DFT results

| Formula | Case | Functional | Remark | Result |
|---|---|---|---|---|
| short-circuited Pt(001)/PbZr₀.₅Ti₀.₅O₃(001)/Pt(001) capacitor with a tetragonal P4mm film | 17 cation planes thick, ending in (Zr,Ti)O2, ordered alloy, fcc Pt strained to fit the film, abrupt single-domain model, at the interface that the polarization points away from | r2SCAN+rVV10 | not checked against measurements | area-normalised count of contacts from film titanium to electrode platinum 12.6 per nm²; d_min(Ti_film–Pt_electrode) 3.15 Å; average Ti(film)–Pt(electrode) contact distance 3.15 Å |
| gas-phase dissociative ionization e⁻ + 4-CF3C6H4NH2 → C7H4F3⁺ (SMILES FC(F)(F)c1cc[c]cc1) + NH2 + 2 e⁻ | parent molecule: 4-(trifluoromethyl)aniline | ωB97M-V//ωB97X-D3(BJ) | - | thermochemical onset at 0 K 13.12 eV |
| oxygen vacancy in amorphous In–Ga–Zn–O (In:Ga:Zn = 2:1:3) | structure 4, 162 atoms per cell, EF = EC, μ = ½E(O₂) | HSE06 | a learned potential made the glass; not checked against measurements; corrected for the glass's own relaxation | E_f + Em (lowest formation energy, long-range migration barrier), q = +2 3.03 eV |
| aqueous cleavage of the Zn-O bond of Zn(OH)(H2O)2-OIn(OH)2(H2O) (a cluster model of an oxide of In, Ga, Zn or Sn, such as IGZO or ITO) by H2O2 (keeping its O-O bond) | explicit solvation by 3 further H2O, 1 mol dm⁻³ etchant, mechanism in which the metal first coordinates the new ligand | B3LYP-D4/C-PCM | this method missed its lab check; the metal has fewer neighbors than in many solids, so may react far more easily than its film; the metal may hold too few waters; ωB97M-V's barriers on metals are below measured ones; forms with a further bridge, which can be much lower, were left out | Gibbs free energy at 25 °C of the upper point relative to the lower point (points taken from the ωB97M-V barrier) 34.4 kJ mol⁻¹ |
| Ir(EtCp)(cod) adsorbed on Ir(111) precovered with 7.4 O per nm² | 1.61 nm² cell, cod: 1,5-cyclooctadiene | r2SCAN+rVV10//rev-vdW-DF2 | the same calculation in rev-vdW-DF2 missed its lab check on clean surfaces; includes a transfer of charge that depends on the cell, and is probably overstated; it binds differently on the clean surface | ΔE_ads relative to the clean surface (positive = weaker adsorption) 0.04 eV |
| gas-phase dissociative ionization e⁻ + InMe2(SiH3) → InMe2⁺ + SiH3 + 2 e⁻ | - | ωB97M-V//ωB97X-D3(BJ) | not checked against measurements | thermochemical onset at 0 K 8.53 eV |
| gas-phase reaction MoOI2 → MoI2 + O | - | a collision-limit estimate on ωB97M-V//PBE0-D3(BJ) with Lindemann falloff | not checked against measurements | log10 of an upper bound on the rate constant in s⁻¹ at 300 °C, in 100 Pa of N₂ -42.3 |
| dissociative electron attachment to gas-phase ReF₅ yielding ReF₄⁻ + F | - | r2SCAN-D4//ωB97X-D3(BJ) | not checked against measurements; a ground state's spin is unsure | thermochemical onset at 0 K 1.40 eV |